DFT results

* amorphous 1:4:1 indium-gallium-zinc oxide, O atom (bonded to 1 In and 2 Ga; 3.46 Å from the defect) at an O vacancy holding one H (charge -1; as H on metal; the missing O was bonded to 2 Ga and 1 Zn; nearest metals Ga at 1.3 Å, Ga at 1.7 Å, Zn at 2.1 Å, Ga at 3.0 Å and Ga at 3.5 Å): DFT (r2SCAN) (remark: not checked against measurements; a learned potential made the glass; metals trap two of the electrons, and in HSE06 such forms are almost never as stable as charge +1; without the cell's charged background, about 0.2 eV higher per unit of positive charge; with the core hole its sign may differ) initial-state ΔBE(O 1s) vs. the O mean in the defect-free film 0.01 eV, O 1s BE shift (initial state only, same atom, defective minus pristine) -0.30 eV
* amorphous In-Ga-O with In:Ga = 2:1, O atom (of a hydroxyl; neighbours Ga at 2.00 Å (which has 5 O), In at 2.30 Å (6 O), In at 2.50 Å (5 O); H at 0.970 Å; 0.97 Å from the defect) at interstitial H (charge -1; as a hydroxyl; nearest metals Ga at 2.4 Å, In at 2.7 Å, In at 2.8 Å, Ga at 2.8 Å and In at 3.0 Å): DFT (r2SCAN) (remark: not checked against measurements; a learned potential made the glass; it may ionize in a larger cell; metals trap two of the electrons, and in HSE06 such forms are almost never as stable as charge +1; without the cell's charged background, about 0.2 eV higher per unit of positive charge; with the core hole its sign may differ) initial-state ΔBE(O 1s) vs. the O mean in the defect-free film 0.78 eV, O 1s BE shift (initial state only, same atom, defective minus pristine) 0.79 eV
* amorphous 5:1:6 indium-gallium-zinc oxide, O atom (neighbours Zn at 1.92 Å (which has 4 O), Zn at 1.96 Å (4 O), Zn at 2.08 Å (3 O), In at 2.16 Å (6 O); 2.92 Å from the defect) at an O vacancy holding one H (charge -1; as H on metal; the missing O was bonded to 1 In, 1 Ga and 2 Zn; nearest metals Ga at 1.5 Å, Zn at 1.9 Å, In at 2.0 Å, Zn at 2.7 Å and Zn at 2.8 Å): DFT (r2SCAN) (remark: not checked against measurements; a learned potential made the glass; it may ionize in a larger cell; metals trap two of the electrons, and in HSE06 such forms are almost never as stable as charge +1; without the cell's charged background, about 0.2 eV higher per unit of positive charge; with the core hole its sign may differ) initial-state ΔBE(O 1s) vs. the O mean in the defect-free film 0.34 eV, O 1s BE shift (initial state only, same atom, defective minus pristine) 0.63 eV
* amorphous In-Zn-O with In:Zn = 2:1, O atom (bonded to 4 In; 3.33 Å from the defect) at interstitial H (charge +1; as a hydroxyl; nearest metals Zn at 2.4 Å, In at 2.6 Å, In at 2.8 Å, In at 2.9 Å and In at 3.0 Å): DFT (r2SCAN) (remark: not checked against measurements; a learned potential made the glass; the structure isn't a minimum in HSE06; without the cell's charged background, about 0.2 eV higher per unit of positive charge; with the core hole its sign may differ) initial-state ΔBE(O 1s) vs. the O mean in the defect-free film 0.45 eV, O 1s BE shift (initial state only, same atom, defective minus pristine) 0.04 eV
* a-InGaZnO4 obtained at a quenching rate of 270 K ps⁻¹, O atom (bonded to 2 In and 1 Zn; 3.45 Å from the defect) at an O vacancy with one H 3.5 Å away (charge -1; as H on metal; the missing O was bonded to 1 In and 3 Zn; the metals nearest to the vacant site are In at 1.6 Å, In at 1.8 Å, Zn at 2.0 Å, Zn at 3.6 Å and In at 3.9 Å): DFT (r2SCAN) (remark: not checked against measurements; a learned potential made the glass; metals trap two of the electrons, and in HSE06 such forms are almost never as stable as charge +1; includes a lasting rearrangement of the glass; without the cell's charged background, about 0.2 eV higher per unit of positive charge; with the core hole its sign may differ) initial-state ΔBE(O 1s) vs. the O mean in the defect-free film -0.08 eV, O 1s BE shift (initial state only, same atom, defective minus pristine) 0.11 eV
* amorphous 2:3:1 indium-gallium-zinc oxide, O atom (bonded to 2 Ga and 1 Zn; 3.24 Å from the defect) at an O vacancy holding one H (charge +1; as H on metal; the missing O was bonded to 2 In and 1 Ga; nearest metals Ga at 1.9 Å, In at 1.9 Å, In at 2.5 Å, Ga at 2.9 Å and Zn at 3.0 Å): DFT (r2SCAN) (remark: not checked against measurements; a learned potential made the glass; without the cell's charged background, about 0.2 eV higher per unit of positive charge; with the core hole its sign may differ) initial-state ΔBE(O 1s) vs. the O mean in the defect-free film 0.14 eV, O 1s BE shift (initial state only, same atom, defective minus pristine) 0.10 eV
* amorphous Ga-Zn-O with Ga:Zn = 1:1, O atom (bonded to 1 Ga and 2 Zn; 3.97 Å from the defect) at an O vacancy holding two H (charge 0; as two H on metals; the missing O was bonded to 1 Ga and 2 Zn; nearest metals Ga at 1.8 Å, Zn at 2.0 Å, Zn at 2.1 Å, Zn at 2.8 Å and Zn at 3.7 Å): DFT (r2SCAN) (remark: not checked against measurements; a learned potential made the glass; with the core hole its sign may differ) initial-state ΔBE(O 1s) vs. the O mean in the defect-free film -0.06 eV, O 1s BE shift (initial state only, same atom, defective minus pristine) -0.12 eV
* amorphous Ga-Zn-O with Ga:Zn = 2:1, O atom (bonded to 3 Ga; to 2 Ga and 1 Zn without the defect; 1.71 Å from the defect) at interstitial H (charge -1; as a hydroxyl; nearest metals Ga at 2.4 Å, Ga at 2.4 Å, Ga at 2.6 Å, Ga at 2.9 Å and Ga at 3.0 Å): DFT (r2SCAN) (remark: not checked against measurements; a learned potential made the glass; metals trap two of the electrons; includes a lasting rearrangement of the glass; without the cell's charged background, about 0.2 eV higher per unit of positive charge; with the core hole its sign may differ) initial-state ΔBE(O 1s) vs. the O mean in the defect-free film -0.09 eV, O 1s BE shift (initial state only, same atom, defective minus pristine) -0.54 eV